First-principles data

crystal  system  method  remark  TS energy relative to separated reactants [eV]
clean Cu(111) surface  reaction [C6H6N]* + Hf(MeCp)2Me(OMe) → Me* + [C6H6N]Hf(MeCp)2(OMe) (Hf(MeCp)2Me(OMe) = methoxo(methyl)bis(methylcyclopentadienyl)hafnium) at a full inhibitor layer of aniline (bound by aniline → C6H6N* + ½ H2; 5.4 per nm²), less one molecule per cell,, 1.48 nm² of surface per supercell  optB88-vdW//r²SCAN+rVV10  not checked against measurements; a surface atom is drawn up, over an unknown barrier; from a constrained structure, not a true saddle; the top may be a constrained point on the way into the layer  1.23